First-principles data

We ran HSE06 on AlSnS2 (No. 140) and found that its theoretical band gap Eg is 0.00 eV.